Formula  Space group  System  Method  Remark  Surface energy [J/m2]
HfZrN2  P-6m2  (11-20) surface, 9.4 Å film  DFT (PBEsol)  -  2.83
CdAl  R-3m  (10-10) surface, 3.4 Å film  PBEsol+D3(BJ)  doubtful: it includes the strain energy of another functional's geometry  1.08
FeAsS  P21/c  (010) surface, 11.2 Å film  DFT-LDA  doubtful: it includes the strain energy of another functional's geometry  1.72
ScTlSe2  R-3m  (11-20) surface, 7.8 Å film  DFT (PBE)  doubtful: it includes the strain energy of another functional's geometry  0.45
CuSn₄  Ccce, No. 68  (110) facet, 11.1 Å film  MS2  doubtful: it includes the strain energy of another functional's geometry  0.61
C40 NbSi₂  -  (0001) facet, 8.8 Å film  r2SCAN meta-GGA  doubtful: it includes the strain energy of another functional's geometry  2.34
HfZr₃  P6̄m2, No. 187  (112̄0) facet, 7.9 Å film  SevenNet-0 (machine-learned potential)  -  1.55
CdZn₂Se₃  P6₃mc, No. 186  (101̄0) facet, 3.5 Å film  r2SCAN meta-GGA  -  0.29
GaAl2As3  P3m1  (11-20) surface, 4.0 Å film  DFT (PBE)  doubtful: it includes the strain energy of another functional's geometry  0.57
HfAuGa  P6̄m2, No. 187  (112̄0) facet, 6.7 Å film  vdW-DF2  doubtful: it includes the strain energy of another functional's geometry  1.07
YCN  C2/m, No. 12  (010) facet, 9.3 Å film  rev-vdW-DF2  doubtful: it includes the strain energy of another functional's geometry  1.43
GaAl₄Sb₅  R3m, No. 160  (112̄0) facet, 6.6 Å film  PET-MAD-S 1.6+D3(BJ) (machine-learned potential)  -  0.78
GaAlO3  R-3  (0001) surface, 8.9 Å film  DFT-LDA  doubtful: it includes the strain energy of another functional's geometry  1.48
K₂Au₃  Immm, No. 71  (100) facet, 9.7 Å film  r2SCAN meta-GGA  -  0.41
Zr₂Ag  I4/mmm, No. 139  (001) facet, 17.9 Å film  r2SCAN meta-GGA  doubtful: it includes the strain energy of another functional's geometry  2.41
Pb₆S₅Se  P3̄m1, No. 164  (101̄0) facet, 10.9 Å film  MACE-MPA-0 (machine-learned potential)  -  0.29